Computed values

NiSi [Pnma], Ru on Si's site by DFT (r2SCAN) (remark: not checked against measurements) -> solution energy (against bulk Ru and bulk Si) 2.48 eV
amorphous HfO2 with 6.7 OH per nm², trichloro(cyclopentadienyl)hafnium adsorbed on a full inhibitor layer of bis(dimethylamino)dimethylsilane (bound by SiMe2(NMe2)2 + H* → SiC4H12N* + C2H7N; 1.7 per nm²), less one molecule per cell,, 1.19 nm² cell by transition-state theory on HSE06-D3(BJ)//r2SCAN+rVV10 (remark: not checked against measurements; one patch of a glass that a learned potential made; with estimated vibrations) -> Arrhenius activation energy of molecular desorption (250 °C) 1.56 eV, log10 of the rate constant of molecular desorption in s⁻¹ (150 °C) 1.2, log10 of the rate constant of molecular desorption in s⁻¹ (250 °C) 4.8, log10 of the rate constant of molecular desorption in s⁻¹ (350 °C) 7.2
CH2* on CH3-precovered Mo(110), 5.3 CH3 nm⁻², 1.12 nm² cell by optB88-vdW//rev-vdW-DF2 (remark: the same calculation in rev-vdW-DF2 missed its lab check on clean surfaces; the layer rearranges into a higher form than its reference, and a lower one may exist) -> formation energy (against CH4(g) and H2(g)) 0.62 eV, change in adsorption energy from the clean surface (positive if weaker) 0.32 eV
PZT 50/50 [R3m], P_i by hybrid DFT (HSE06) (remark: a lower state may be missing; a further charge may be stable; this method missed its lab check) -> highest stable charge 5 e
the gas-phase reaction ZnMe(GeH3) → ZnMe + GeH3 by PBE0-D3(BJ) -> Zn-Ge distance to the leaving ligand in the reactant 2.377 Å, total Wiberg-Mayer bond order to the leaving ligand 0.61, relaxed force constant of the bond that breaks 133 N/m, Bader charge on the leaving ligand in the reactant -0.21 e, electronic dissociation energy to unrelaxed fragments 291 kJ/mol
gaseous Ta(O)H⁻, doublet, anion of: hydridooxotantalum by r2SCAN-D4//ωB97X-D3(BJ) -> electronic energy of the quartet relative to the doublet 0.23 eV
added Al atom in a-Ta50N32O18, relaxed from the largest voids, mean over sites by RPBE on r2SCAN geometries (remark: not checked against measurements; a learned potential made the glass; the glass settled further at some sites) -> solution energy (against bulk Al) 0.32 eV
gas-phase ion-pair formation e⁻ + AlF3(SMe2) → AlF3⁻ + Me2S⁺ + e⁻ by r2SCAN-D4//ωB97X-D3(BJ) (remark: not checked against measurements) -> thermochemical threshold energy at 0 K 8.67 eV
polar orthorhombic (Pca21) ZrO2 with Y on 12.5% of the cation sites and Mo on 6.25% of the cation sites, stress-free, one quasi-random Zr26Y4Mo2O64 cell, lowest unconstrained path found for polarization reversal in 32 formula units by DFT-PBEsol (remark: not checked against measurements; the path passes a structure below both polar states; its saddle is one of uniform reversal) -> switching barrier 12.9 meV per formula unit
first transition state in the aqueous cleavage of the Si-O bond of SiF-O at a corner of the cube Si8O12, whose other corners bear H (a cluster model of SiO2) by water, 3 further explicit waters, in pure water, associative path; at this point: Si-O forms by ωB97M-V/SMD//B3LYP-D4 -> Si-O Wiberg bond order (bond to the leaving group) 0.70, intrinsic atomic orbital charge on the central Si 1.97 e, intrinsic atomic orbital charge on the leaving O -1.01 e, Si-O Wiberg bond order (forming bond) 0.24
SiHCl3 adsorbed on Si-terminated C54-TiSi2(111) precovered with 8.8 Si per nm², 1.36 nm² cell by r2SCAN+rVV10//rev-vdW-DF2 (remark: the same calculation in rev-vdW-DF2 missed its lab check on clean surfaces) -> adsorption energy (negative if bound) -0.37 eV
La3Pd4Ge4 [Immm], r2SCAN structure, axes a < b < c by r2SCAN with spin–orbit coupling -> product ρλ of resistivity and mean free path (constant mean free path, along a) 12.6 ×10⁻¹⁶ Ω m², product ρλ of resistivity and mean free path (constant mean free path, along b) 17.6 ×10⁻¹⁶ Ω m², product ρλ of resistivity and mean free path (constant mean free path, along c) 31.5 ×10⁻¹⁶ Ω m², product ρλ of resistivity and mean free path (constant mean free path, from the conductivity's mean over directions) 17.9 ×10⁻¹⁶ Ω m²
gas-phase electron–HfI3 collision process yielding the HfI2⁺ fragment ion, a neutral I atom and 2 free electrons by PBE0-D3(BJ)//ωB97X-D3(BJ) (remark: not checked against measurements; includes a large, rough spin-orbit shift) -> thermochemical threshold energy at 0 K 10.90 eV
the aqueous cleavage of the Si-F bond of SiH3-F by OH⁻, 3 further explicit waters, etchant at 1 mol/L, associative path by DLPNO-CCSD(T)/CBS//B3LYP-D4 plus ωB97M-V/SMD solvation (remark: this method missed its lab check) -> Gibbs energy of the reactant complex relative to the separated reactants (25 °C) 32.0 kJ/mol, Gibbs energy of the intermediate relative to the separated reactants (adduct, 25 °C) -18.4 kJ/mol, Gibbs energy of the second transition state relative to the separated reactants (Si-F breaks, 25 °C) -4.2 kJ/mol, Gibbs energy of the product complex relative to the separated reactants (25 °C) -29.1 kJ/mol
SiO2 in the amorphous state, reaction Si-O + HF → Si-F + H-O of one molecule with one Si-O bond, at one 1.63 Å bond picked as typical, with the attacked Si bonded to 4 O, and the leaving O to 2 Si at an angle of 126° to the bond by transition-state theory on r2SCAN+rVV10 (remark: not checked against measurements; a learned potential made the glass; may be several orders of magnitude too high; the highest of 2 saddles; no tunnelling or back reaction) -> log10 of the rate constant in s⁻¹ (once the molecule is beside the bond, 25 °C) -11.2, log10 of the rate per bond in s⁻¹ (in equilibrium with the gas at 1 bar, 25 °C) -11.2
reactant complex of the gas-phase reaction Zr(N(CH3)2)4 + SiH(NH2)3 → ZrH(N(CH3)2)3 + Si(NH2)3(N(CH3)2), singlet; second reactant: a molecular model of a hydride on nitride; surface modeled: silicon nitride by PW6B95-D3(BJ)//ωB97X-D3(BJ) (remark: not checked against measurements) -> enthalpy at 298 K relative to the separated reactants -53.4 kJ/mol
H atom loss from gaseous WH2F2 to form WHF2 by B2GP-PLYP-D3(BJ)//ωB97X-D3(BJ) (remark: not checked against measurements; a ground state's spin is unsure) -> bond dissociation energy at 0 K 2.93 eV
beta-silicon nitride, Mg_Si-H_i pair, charge 0, spin 1/2, about Cs symmetry, nucleus: N with 2 Si at 1.73 to 1.74 Å and 1 Mg at 1.94 Å, with the most spin by DD-PBE0 on HSE06 geometries -> isotropic ¹⁴N hyperfine coupling a 22.5 MHz, axial ¹⁴N hyperfine coupling b (A∥ = a + 2b) 35.3 MHz, quadrupole coupling eQVzz/h of ¹⁴N 4.91 MHz, net spin on the atom (in its Voronoi cell) 0.723 electrons
amorphous InGaZnO4 with 6.9 OH per nm², surface Zn atom (bonded to 3 O, and to Cl of the adsorbate; 0.9 Å below the adsorbate-free surface's top heavy atom) beside intact adsorbed TaCl5, coverage 0.86 per nm² by r2SCAN ΔSCF on r2SCAN+rVV10 geometries (remark: its lab check passed, but had no case like this; one small patch, and a learned potential made the glass; the surface is metastable, as it has a lower form; at best metastable, as a reacted form is lower; a bond of the surface opens) -> core-level Zn 2p3/2 binding-energy shift (relative to the substrate's own line) 0.45 eV, initial-state part of the Zn 2p3/2 shift (relative to the substrate's own line) 0.31 eV, final-state (screening) part of the Zn 2p3/2 shift (relative to the substrate's own line) 0.14 eV
Si3Ge (P-4m2) with 4.17% of the Si atoms replaced by P (1.5×10²¹ cm⁻³), ordered alloy, periodic array of neutral dopants, site beside 4 Si, at the undoped r2SCAN lattice, site symmetry -42m, no spin-orbit coupling by TASK on r2SCAN geometries (remark: not checked against measurements; another form is close in energy, and other methods may prefer it; the sampled k-points may miss some valleys) -> Fermi level above the conduction band edge (undoped host with as many electrons in jellium) 0.622 eV
Ga2O3 in the amorphous state, O atom (bonded to 4 Ga; to 3 Ga without the defect; 3.77 Å from the defect) at an O vacancy holding one H (charge -1; as H on metal; the missing O was bonded to 4 Ga; nearest metals Ga at 1.2 Å, Ga at 1.5 Å, Ga at 3.2 Å, Ga at 3.4 Å and Ga at 3.4 Å) by DFT (r2SCAN) (remark: not checked against measurements; a learned potential made the glass; metals trap two of the electrons, and in HSE06 such forms are almost never as stable as charge +1; without the cell's charged background, about 0.2 eV higher per unit of positive charge; with the core hole its sign may differ) -> initial-state O 1s binding-energy shift (relative to its element's mean in the defect-free film) 0.63 eV, initial-state O 1s binding-energy shift (relative to the same atom without the defect) 0.11 eV
Pd/Si-terminated Fe2P-type Pd2Si(0001) with one adsorbed N atom per cell, cut with its top layer 1.75 Å above the next (Pd/Si) layer, termination variant 1, 145 Å² surface cell by LAK + Boltzmann transport (remark: the same calculation in r2SCAN missed its lab check on pure metals) -> diffuseness 1 - p of electron scattering (share of drift momentum lost, 0 if specular) 0.498, added resistivity times thickness per surface of a thick film 23.97 μΩ cm nm, diffuse-scattering cross-section per defect 63.8 Å², rise in resistivity times thickness over the clean surface's, scaled to one defect per nm² 30.71 μΩ cm nm
the gas-phase reaction Al(dmap)Cl2 → AlHCl2 + CH3N(CH3)CH2C(CH3)O, dmap: 1-dimethylamino-2-propoxide by PBE0-D3(BJ) -> magnitude of the transition state's imaginary frequency 437 cm-1, C-H distance in the transition state (breaking bond) 1.964 Å, Al-O distance in the transition state (breaking bond) 1.923 Å, Al-H distance in the transition state (forming bond) 1.664 Å
monoclinic P21/c phase of HfO2 with 12.5% of its cations replaced by Si plane by plane in adjacent cation planes normal to a of the polar phase, stress-free, Hf28Si4O64 cell by r2SCAN+rVV10 -> effective coordination number of Si 4.6, mean bond length of Si 1.729 Å, effective coordination number of Hf 6.4, mean bond length of Hf 2.111 Å, effective coordination number of O 2.9, mean bond length of O 2.028 Å